Calculated properties

crystal	space group	case	functional	remark	surface energy [J m⁻²]
(100) Al3Ag surface	P4/nmm, no. 129	10.1 Å thick layer	GGA-PBEsol	-	1.09
(100) TlAgI2 surface	I4/mcm, no. 140	12.3 Å thick layer	r²SCAN	-	0.15
(100) Rh4Cr3 surface	I4/mmm, no. 139	3.9 Å thick layer	LDA	doubtful: it includes the strain energy of another functional's geometry	3.13
(110) Na3BrI2 surface	I4/mmm, no. 139	12.6 Å thick layer	PET-OMAD-S (machine-learned potential)	-	0.10
(100) Rh5Ti surface	Cmmm, no. 65	3.8 Å thick layer	r²SCAN+D3(BJ)	-	3.09
(11-20) In5N3As2 surface	R-3m, no. 166	5.2 Å thick layer	GGA-PBEsol	-	0.74
PdIn4	P4/nbm	(101) surface, 6.4 Å film	r²SCAN	doubtful: it includes the strain energy of another functional's geometry	0.62
(010) bismuth orthotantalate surface	Cm, no. 8	3.9 Å thick layer	r²SCAN	-	0.60
(100) BiTeS2O surface	P4/nmm, no. 129	11.8 Å thick layer	HSE06	doubtful: it includes the strain energy of another functional's geometry	0.31
(101) CuScOS surface	P4/nmm, no. 129	9.9 Å thick layer	GGA-PBEsol	-	0.56
(100) Sc4Ge2O surface	I4/mmm, no. 139	6.2 Å thick layer	r²SCAN+rVV10	-	1.50
NbMo	Fd-3m	(001) surface, 12.8 Å film	GGA-PBEsol	-	3.39
Ti4AuZnC2	P-6m2	(11-20) surface, 7.6 Å film	HISS	doubtful: it includes the strain energy of another functional's geometry	2.32
LaZn2GaGe	Imm2	(010) surface, 4.3 Å film	GGA-PBEsol	-	1.11
HfV2P	Cmcm	(110) surface, 12.6 Å film	PET-OMat-S (machine-learned potential)	-	2.51
NbMo5	C2/m	(010) surface, 4.5 Å film	r²SCAN+SOC	doubtful: it includes the strain energy of another functional's geometry	2.89